## SiO₂(101) (α-cristobalite, 4.9 single silanols/nm²), band of the umbrella of CH3 bonded to O (3 modes per cell) at the reacting site before the step O-Hf(OMe)3* → O-HfH(OMe)2* + H2C=O (earlier: Hf(OMe)4 monomer binds at O-H and loses OMe as MeOH), 1.6 nm² cell
rev-vdW-DF2 results
remark: not checked against measurements
IR band intensity per simulation cell (electric field along the surface normal): 1.0 km/mol